Calculated properties

With AM05, we obtain for Mn2FeOsSi8 (space group I4/mmm, No. 139) (remark: doubtful: it includes the strain energy of another functional's geometry) an excess enthalpy over a mechanical mixture of P4/mmm MnFeSi4 and P4/mmm MnOsSi4 of 12.06 meV atom⁻¹.